We ran r2SCAN on clean Al-terminated Pt2Al3(0001) surface (P-3m1) (cut with its top layer 0.97 Å above the next (Pt) layer, primitive surface cell) (remark: not checked against measurements) and found that its electron interband reflection coefficient is 0.20.

We ran PBEsol on r2SCAN+rVV10 geometries on a Pca2_1 HfO2 (001) slab in vacuum (6 cation layers) (polar axis c, 1×2 cell, with 2 × (OH⁻ added on the positive face and H⁺ added on the negative face), doped with 2 Al for Hf and 1 O vacancy per 52 Å² cell, dopants in the middle layers) (remark: not checked against measurements; the doped film is only metastable) and found that its dissolution energy of α-Al₂O₃ in the host, with monoclinic HfO2 expelled is 0.950 eV per Al.

When a Ta atom (in Cl3Ta; bonded to 3 Cl, and to 4 Mo of the surface) of reacted TaCl5 (split into Cl3Ta (on Mo) and 2 × Cl (on Mo)) on pristine molybdenum (110) substrate (coverage 0.89 per nm²) is calculated with PBEsol ΔSCF on r2SCAN+rVV10 geometries (remark: not checked against measurements; other products may be lower; less sure for a transition metal in a compound), the Ta 4f7/2 BE shift from Ta with 5 bonded Cl neighbors in TaCl5 vapor (WF of the adsorbate-free surface added) is -5.10 eV.

We ran rev-vdW-DF2 on r2SCAN+rVV10 geometries on one CO molecule in glassy phosphosilicate network of composition Si32P4O74 with 0.125 P atoms per Si (at one cell's lowest site, centred 3.23 Å from the nearest atom of the undisturbed glass, closest contact C to O 3.14 Å) (remark: not checked against measurements; the glass is a bond-switching model) and found that its solution energy E_sol (gas-phase reference, negative = bound) is -0.35 eV.

We ran B2GP-PLYP-D3(BJ)//ωB97X-D3(BJ) on electron-impact ion-pair formation from gas-phase CH2FCH2 giving C2H3F⁺ and H⁻ (parent molecule: 2-fluoroethyl radical) (remark: not checked against measurements) and found that its thermodynamic threshold energy at 0 K is 11.00 eV.

When surface-bound PH on aluminum-terminated RuAl(100) is calculated with RPBE//rev-vdW-DF2 (remark: the same calculation in rev-vdW-DF2 missed its lab check), the E_f (vs. PH3(g), H2(g)) is -0.46 eV.

When tetrakis(dimethylamido)molybdenum adsorbed on a full inhibitor layer of acetylacetone (enol) (bound by Hacac + NH2* → C5H7O2* + NH3; 3.4 per nm²), less one molecule per cell, on non-crystalline Si3N4 with 4.3 surface NH2 and 4.3 surface NH per square nanometer (1.16 nm² cell) is calculated with transition-state theory on rev-vdW-DF2//r2SCAN+rVV10 (remark: not checked against measurements; one patch of a glass that a learned potential made; the slab has a lower form; with estimated vibrations), the Arrhenius E_a for molecular desorption at 250 °C is 0.96 eV, the decadic logarithm of the molecular desorption rate constant in s⁻¹ at 150 °C is 8.3, the decadic logarithm of the molecular desorption rate constant in s⁻¹ at 250 °C is 10.5 and the decadic logarithm of the molecular desorption rate constant in s⁻¹ at 350 °C is 12.0.

When a surface O atom (bonded to H and Si, and to Hf of the adsorbate; 0.2 Å below the adsorbate-free surface's top heavy atom) beside the adsorbed product of the step Ga-O-H* + HfCl4 → Ga-O-HfCl3* + HCl (earlier: GaMe3 binds at O-H and loses Me as CH4, then H2O replaces the grafted group's Me with OH, releasing CH4 (twice)) on (101)-oriented α-cristobalite SiO2 with a single-silanol surface concentration of 4.9 × 10¹⁴ cm⁻² (coverage 0.61 per nm²) is calculated with r2SCAN on r2SCAN+rVV10 geometries (remark: the product may have lower forms), the Bader charge on O in the ground state is -1.55 e and the Bader charge on O in the core-hole state, including the charge of the hole is -0.95 e.

When tungsten is calculated with rev-vdW-DF2, the minimum W-W distance is 2.747 angstrom.

When a near-interface N-Si2 dangling bond in the Si3N4/Si(001) system (1.6 Å into the amorphous Si3N4 from interface 1, total charge +1, reaction: among the atoms of N-H + H on an anion, a step that breaks Si-Si, N-H and N-H and forms Si-N, Si-H and N-H) is calculated with HISS + transition-state theory with a kT/h prefactor (remark: one path at one site in one model; a more direct path may be much lower; more than one step, with one saddle converged; a lower spin state wasn't relaxed; not checked against measurements), the log10(k_forward [s⁻¹]), ZPE included, at 125 °C is -37.1, the log10(k_forward [s⁻¹]), ZPE included, at 400 °C is -16.5, the log10(k_rev/s⁻¹) with zero-point energy correction at 125 °C is -45.8 and the log10(k_rev/s⁻¹) with zero-point energy correction at 400 °C is -21.6.

We ran r2SCAN on r2SCAN+rVV10 geometries on a surface O atom (bonded to 4 Zn; 1.7 Å below the adsorbate-free surface's top heavy atom) beside reacted HCOOH (split into CHO2 (on Zn) and H (on O)) on fluorinated wurtzite ZnO(10-10), with 11.9 F per nm² (coverage 0.75 per nm²) (remark: the surface is metastable, as it has a lower form; other products may be lower) and found that its Bader charge on O in the ground state is -1.24 e and its Bader charge on O in the core-hole state, including the charge of the hole is -0.78 e.

We ran r2SCAN+rVV10 with PBEsol's Born charges and ε∞ on anatase TiO2 with 4 Al for Ti and 4 Ta for Ti in 8 formula units (lowest arrangement found, stress-free, space group P2/c, the ideal anatase cell's axes a ≤ b, single domain at 0 K and fixed strain) (remark: this method missed its lab check) and found that its large-signal ε_r (E ∥ c, ±1 MV/cm) is 14.5, its ΔP_c at 1 MV/cm is 1.20 μC/cm² and its energy-storage density W at E = 1 MV/cm (E ∥ c) is 0.60 J/cm³.

When the product complex of the gas-phase abstraction Ru(dmpd)2 + OH → Ru(CH3C(CH2)CHC(CH2)CH2)(dmpd) + H2O (doublet; dmpd: 2,4-dimethylpentadienyl) is calculated with PW6B95-D3(BJ)//ωB97X-D3(BJ) (remark: not checked against measurements), the ΔH(298 K) relative to separated reactants is -117.3 kJ mol⁻¹.

When C_S in free-standing monolayer 1T-SnS2 is calculated with HSE06 (remark: such sites, shapes and spins missed their lab check), the spin magnetic moment per supercell, charge state +1 is 1 μB, the shortest C–S bond length, charge state +1 is 1.81 angstrom, the Bader partial charge on the C atom, cell charge +1 is -0.80 e, the spin magnetic moment per supercell, charge state 0 is 0.0 μB, the shortest C–S bond length, charge state 0 is 1.87 angstrom and the Bader partial charge on the C atom, cell charge 0 is -1.02 e.

When an In atom (bonded to 6 O; 3.03 Å from the defect) at interstitial H (charge -1; as a hydroxyl; nearest metals Ga at 2.4 Å, Zn at 2.5 Å, Ga at 2.6 Å, Zn at 2.6 Å and Zn at 3.0 Å) in low-density a-InGaZnO4 (ρ = 5.24 g/cm³) is calculated with LAK on r2SCAN geometries (remark: such values missed their lab check, which had only other elements; a learned potential made the glass; metals trap two of the electrons, and in HSE06 such forms are almost never as stable as charge +1; includes a lasting rearrangement of the glass; the sign means little, as η is near 1), the C_Q (e²qQ/h) of ¹¹⁵In is -107 MHz.

We ran PBEsol on nitrogen displaced off-center from the tungsten lattice site in pentatungsten trisilicide [I4/mcm] (the 4b W site) (remark: not checked against measurements; may not be converged with the cell's size) and found that its formation energy above that of the most favorable N site, at the W-rich extreme where the formation energy of a native defect falls to zero is 0.66 eV, its formation energy above that of the most favorable N site, at the Si-rich extreme where the formation energy of a native defect falls to zero is 0.00 eV and its ΔE_f relative to the most stable N site (midpoint chemical potentials) is 0.00 eV.